First-principles data

Compound	Symmetry	System	Functional	Electron affinity (EA) [eV]
Sc2S2Te	Immm	(010) facet, 12.6 Å film	EV93	3.76
scandium copper selenide (ScCuSe2)	C2/m	(100) facet, 12.5 Å film	BEEF-vdW	4.29
barium tin telluride (BaSn2Te3)	P-3m1	(10-10) facet, 15.9 Å film	hybrid DFT (HSE06)	3.69
AsP	P2_1/m	sheet, 3 layers	optB86b-vdW	4.57